First-principles data

At the r2SCAN level, Cr3Nb3C (Fd-3m) shows a volume of 13.6 Å³ per atom. When Nb5Si3 (P63/mcm) is measured, the density is 7.05 g/cm³ (hexagonal, stabilized by carbon, nitrogen and boron). According to r2SCAN, Nb5Si3 (P63/mcm) has a density of 7.02 g/cm³, an energy above competing phases of 107 meV/atom, a cohesive energy of 6.39 eV/atom and a states at Fermi level of 0.51 per eV per atom. According to HSE06+D3, ZrP2O6F2 (P-3m1) has a calculated band gap of 6.09 eV. According to r2SCAN, CoGdC (P42/mmc) has a density of 8.06 g/cm³, an energy above competing phases of -11 meV/atom, a cohesive energy of 5.74 eV/atom and a states at Fermi level of 0.49 per eV per atom.